DFT results

Compound & Symmetry & Theory & ΔE$_f$ [eV atom⁻¹] \\
\hline
CoLa$_2$N$_2$ & #139 & DFT-r2SCAN & -1.17 \\